## Sr$_{2}$CuAu$_{3}$Ge$_{4}$ in P$\bar{4}$m2
DFT-r2SCAN results
E$_{form}$: -0.5 eV/atom

## Li$_{2}$Sc$_{2}$IrPdSn$_{2}$ in P$\bar{4}$m2
DFT-r2SCAN results
E$_{form}$: -0.8 eV/atom

## Li3AlAs2 in Ibam
DFT-r2SCAN results
E$_{form}$: -0.8 eV/atom

## CaAcPuO$_{6}$ in P$\bar{3}$1c
DFT-r2SCAN results
E$_{form}$: -3.0 eV/atom

## ZrCrMn in Pm
DFT-r2SCAN results
E$_{form}$: 0.0 eV/atom

## Gd2Fe17N3 in R-3m
DFT-r2SCAN results
E$_{form}$: -0.3 eV/atom

## C$_{26}$H$_{32}$N$_{2}$O$_{8}$ in P$\bar{1}$
r2SCAN+rVV10 results
E$_{form}$: -0.3 eV/atom

## Ru$_{2}$Sn$_{3}$ in Pcca
DFT-r2SCAN results
E$_{form}$: -0.2 eV/atom

## Sc$_{2}$RuCuGa$_{4}$ in Amm2
DFT-r2SCAN results
E$_{form}$: -0.6 eV/atom

## La$_{4}$BBrCl$_{4}$ in C2/m
r2SCAN+rVV10 results
E$_{form}$: -1.9 eV/atom

## Rb$_{2}$K$_{3}$S$_{3}$ in I4/m
r2SCAN+rVV10 results
E$_{form}$: -1.2 eV/atom

## CuSbO3F in P-1
DFT-r2SCAN results
E$_{form}$: -1.4 eV/atom

## NiPdAs in Pnma
DFT-r2SCAN results
E$_{form}$: -0.3 eV/atom

## Y2In in P-62m
DFT-r2SCAN results
E$_{form}$: -0.5 eV/atom

## TiCo$_{5}$Al$_{4}$ in P4/mmm
DFT-r2SCAN results
E$_{form}$: -0.5 eV/atom

## AcPSe in I4mm
r2SCAN+rVV10 results
E$_{form}$: -1.8 eV/atom